First-principles data

- clean TiN(100) slab, surface Ti atom (bonded to 5 N, and to P of the adsorbate; 0.1 Å below the adsorbate-free surface's top heavy atom) beside reacted PCl3 (split into Cl2P (on Ti) and Cl (on Ti)), coverage 0.86 per nm²: PBEsol ΔSCF on r²SCAN+rVV10 geometries (remark: its lab check passed, but had no case like this; its calibration, in a metal, may not carry over; other products may be lower) core-level Ti 2p3/2 binding energy (from the Fermi level, calibrated to one measured line) 454.73 eV
- adsorbate-free Ir (111) facet, Ti atom (bonded to 4 Br, and to 4 Ir of the surface) of intact adsorbed TiBr4, coverage 0.98 per nm²: r²SCAN ΔSCF on r²SCAN+rVV10 geometries (remark: its lab check passed, but had no case like this; its calibration, in a metal, may not carry over; less sure for a transition metal in a compound) core-level Ti 2p3/2 binding energy (from the Fermi level, calibrated to one measured line) 455.11 eV
- hydroxylated anatase TiO$_2$(001) slab with 4.7 terminally bound OH per nm² of surface, Ti atom (in Br2Ti; bonded to 2 Br, and to 2 O of the surface) of the adsorbed product of the step O-H* + O-TiBr3* → (O)2TiBr2* + HBr (earlier: TiBr4 binds at O-H and loses Br as HBr), coverage 0.78 per nm²: r²SCAN ΔSCF on r²SCAN+rVV10 geometries (remark: its lab check passed, but had no case like this; the real surface's full reconstruction is left out; its calibration, in a metal, may not carry over; the product may have lower forms; less sure for a transition metal in a compound) core-level Ti 2p3/2 binding energy (from the vacuum level of the adsorbate-free surface, calibrated to one measured line) 462.89 eV
- adsorbate-free Pd (111) facet, Ti atom (in Cl3Ti; bonded to 3 Cl, and to 3 Pd of the surface) of the adsorbed product of the step TiCl4 → TiCl3* + Cl*, coverage 0.95 per nm²: RPBE ΔSCF on r²SCAN+rVV10 geometries (remark: its lab check passed, but had no case like this; its calibration, in a metal, may not carry over; the product may have lower forms; less sure for a transition metal in a compound) core-level Ti 2p3/2 binding energy (from the Fermi level, calibrated to one measured line) 455.18 eV
- TiN(111)–orthorhombic Hf$_{0.5}$Zr$_{0.5}$O$_2$–TiN(111) sandwich structure with its oxygen content raised by 5.6 atoms/nm², Ti atom (bonded to 3 N at 1.98 to 2.11 Å, 2 O at 2.15 to 2.17 Å and 1 Cl at 2.35 Å; bonded to the added Cl; in the electrode's outer plane that the polarization points towards) at Cl on O's site (1.5 Å into the orthorhombic Hf0.5Zr0.5O2 from the electrode's outer plane that the polarization points towards) in a stack: LAK ΔSCF on r²SCAN geometries (remark: atoms' shifts narrowly missed their lab check; one small model of the interface; the oxide has a head-to-head domain wall) core-level Ti 2p3/2 binding energy (from the Fermi level, calibrated to one measured line) 454.34 eV, core-level Ti 2p binding-energy shift (relative to the mean line inside the electrode without the defect) -0.68 eV
- clean (001) face of TiSi$_2$ in the C54 structure, surface Ti atom (bonded to 8 Si, and to Cl of the adsorbate; level with the adsorbate-free surface's top heavy atom; one of 3 alike) beside reacted SiMeCl3 (split into CH3Cl2Si (on Si and Ti) and Cl (on Ti)), coverage 0.64 per nm²: r²SCAN ΔSCF on r²SCAN+rVV10 geometries (remark: its lab check passed, but had no case like this; the thin slab distorts; the surface is metastable, as it has a lower form; its calibration, in a metal, may not carry over; other products may be lower) core-level Ti 2p3/2 binding energy (from the Fermi level, calibrated to one measured line) 453.94 eV